Calculated properties

| Formula | Case | Method | Remark | Average net atomic charge (Bader) per O atom bonded to it before the recoil is applied [e] |
|---|---|---|---|---|
| a-HfO2, initially bare, with O swapped for 2 Cl at 5.0 nm⁻² | recoil ejection of HfCl3 from the surface, kick along the outward normal to the group HfCl3 as a whole, which has 1 Hf-O and 2 Hf-Cl bonds to the surface and whose Hf lies 1.94 Å below the highest atom, 1.19 nm² cell at 0 K | r2SCAN | a learned potential made the glass | -1.34 |